First-principles data

- La2Y2PTeSe2 (Pm), (1+1) SL: MACE-MPA-0 (machine-learned potential) Voigt–Reuss–Hill shear modulus 36.34 GPa, VRH Young's modulus 92.21 GPa, max. Γ phonon freq. (computed cell) 258.6 cm⁻¹, Voigt-Reuss-Hill Poisson ratio ν_VRH 0.269, polycrystalline P-wave velocity 4.429 km s⁻¹, transverse sound velocity v_t of the polycrystalline aggregate 2.491 km s⁻¹
- Rh2Cu3Ni3 (Pmmm), (1+1) SL: PET-OMat-S (machine-learned potential) Voigt–Reuss–Hill shear modulus 66.92 GPa, VRH Young's modulus 178.8 GPa, Voigt-Reuss-Hill Poisson ratio ν_VRH 0.336, polycrystalline P-wave velocity 5.243 km s⁻¹, transverse sound velocity v_t of the polycrystalline aggregate 2.608 km s⁻¹, Debye temperature (elastic) 379.8 K
- Zr2Mn2GaGeC2 (P3m1), (2+2) SL: PET-OMat-S (machine-learned potential) Voigt–Reuss–Hill shear modulus 77.58 GPa, VRH Young's modulus 195.8 GPa, Voigt-Reuss-Hill Poisson ratio ν_VRH 0.262, polycrystalline P-wave velocity 5.922 km s⁻¹, transverse sound velocity v_t of the polycrystalline aggregate 3.362 km s⁻¹, Debye temperature (elastic) 463.1 K
- Zr2Pd4ZnGa (P-3m1), (1+1) SL: PET-OMAD-S (machine-learned potential) Voigt–Reuss–Hill shear modulus 44.53 GPa, VRH Young's modulus 121.3 GPa, max. Γ phonon freq. (computed cell) 220.5 cm⁻¹, Voigt-Reuss-Hill Poisson ratio ν_VRH 0.362, polycrystalline P-wave velocity 4.711 km s⁻¹, transverse sound velocity v_t of the polycrystalline aggregate 2.193 km s⁻¹
- Sc2SeSF2 (Pmm2), (3+3) SL: PET-MAD-S 1.6 (machine-learned potential) Voigt–Reuss–Hill shear modulus 52.57 GPa, VRH Young's modulus 135.9 GPa, Voigt-Reuss-Hill Poisson ratio ν_VRH 0.293, polycrystalline P-wave velocity 6.275 km s⁻¹, transverse sound velocity v_t of the polycrystalline aggregate 3.396 km s⁻¹, Debye temperature (elastic) 462.6 K
- Ir2GaGe (P2_1/c), (2+2) SL: PET-OMat-S (machine-learned potential) Voigt–Reuss–Hill shear modulus 62.19 GPa, VRH Young's modulus 166.5 GPa, Voigt-Reuss-Hill Poisson ratio ν_VRH 0.339, polycrystalline P-wave velocity 4.254 km s⁻¹, transverse sound velocity v_t of the polycrystalline aggregate 2.100 km s⁻¹, Debye temperature (elastic) 281.5 K
- Mg2SiGeO6 (Amm2), (2+2) SL: rigid-ion Morse (force field) Voigt–Reuss–Hill shear modulus 70.39 GPa, VRH Young's modulus 189.4 GPa, Voigt-Reuss-Hill Poisson ratio ν_VRH 0.345, polycrystalline P-wave velocity 8.132 km s⁻¹, transverse sound velocity v_t of the polycrystalline aggregate 3.954 km s⁻¹, Debye temperature (elastic) 634.7 K
- LuVCo4 (F-43m): MACE-MPA-0 (machine-learned potential) Voigt–Reuss–Hill shear modulus 23.45 GPa, VRH Young's modulus 65.54 GPa, elastic constant C11 140.2 GPa, elastic constant C12 89.38 GPa, elastic constant C44 22.24 GPa, max. Γ phonon freq. (computed cell) 294.6 cm⁻¹
- YSiGe (I-4m2), (1+1) SL: PET-OMat-S (machine-learned potential) Voigt–Reuss–Hill shear modulus 22.83 GPa, VRH Young's modulus 62.06 GPa, max. Γ phonon freq. (computed cell) 366.9 cm⁻¹, Voigt-Reuss-Hill Poisson ratio ν_VRH 0.359, polycrystalline P-wave velocity 4.524 km s⁻¹, transverse sound velocity v_t of the polycrystalline aggregate 2.121 km s⁻¹
- NbZnCd2 (P4/mmm): PET-OMat-S (machine-learned potential) Voigt–Reuss–Hill shear modulus 54.09 GPa, VRH Young's modulus 136.9 GPa, elastic constant C11 146.7 GPa, elastic constant C12 61.36 GPa, elastic constant C13 78.29 GPa, elastic constant C33 150.8 GPa
- Fe2CoGa4 (I4/mmm): PET-OMat-S (machine-learned potential) Voigt–Reuss–Hill shear modulus 84.27 GPa, VRH Young's modulus 211.9 GPa, elastic constant C11 229.1 GPa, elastic constant C12 101.5 GPa, elastic constant C13 104.3 GPa, elastic constant C33 230.9 GPa
- TaCoNiSi3 (R3m): SevenNet-l3i5 (machine-learned potential) (remark: doubtful: it relaxed to a cell whose proportions differ from the given one's by over 8%) Voigt–Reuss–Hill shear modulus 41.25 GPa, VRH Young's modulus 114.5 GPa, elastic constant C11 218.1 GPa, elastic constant C12 147.4 GPa, elastic constant C13 137.0 GPa, elastic constant C33 252.3 GPa
- ZrTaV2GeSi (Pm), (2+2) SL: SevenNet-0 (machine-learned potential) Voigt–Reuss–Hill shear modulus 37.71 GPa, VRH Young's modulus 105.4 GPa, Voigt-Reuss-Hill Poisson ratio ν_VRH 0.397, polycrystalline P-wave velocity 5.175 km s⁻¹, transverse sound velocity v_t of the polycrystalline aggregate 2.136 km s⁻¹, Debye temperature (elastic) 286.2 K
- Mg4Ag6InHg (P2_1/m), (2+2) SL: MACE-MPA-0 (machine-learned potential) Voigt–Reuss–Hill shear modulus 15.01 GPa, VRH Young's modulus 41.65 GPa, Voigt-Reuss-Hill Poisson ratio ν_VRH 0.388, polycrystalline P-wave velocity 3.244 km s⁻¹, transverse sound velocity v_t of the polycrystalline aggregate 1.391 km s⁻¹, Debye temperature (elastic) 175.7 K
- Gd2Ir3Rh3C2 (R-3m), (1+1) SL: PET-OMat-S (machine-learned potential) Voigt–Reuss–Hill shear modulus 80.77 GPa, VRH Young's modulus 214.7 GPa, Voigt-Reuss-Hill Poisson ratio ν_VRH 0.329, polycrystalline P-wave velocity 4.811 km s⁻¹, transverse sound velocity v_t of the polycrystalline aggregate 2.429 km s⁻¹, Debye temperature (elastic) 329.9 K
- CoIn2 (I4/mcm): MACE-MPA-0 (machine-learned potential) Voigt–Reuss–Hill shear modulus 43.08 GPa, VRH Young's modulus 107.7 GPa, elastic constant C11 139.7 GPa, elastic constant C12 64.98 GPa, elastic constant C13 36.42 GPa, elastic constant C33 106.7 GPa